DFT results

| Compound | System | Method | sum of Al atomic spin populations [electrons] | sum of O atomic spin populations [electrons] | sum of Si atomic spin populations [electrons] |
|---|---|---|---|---|---|
| corundum (Al2O3) | V_O–Si_Al, charge -2, spin 1/2, about C1 symmetry | PBEsol on HSE06 geometries | 0.12 | 0.32 | 0.55 |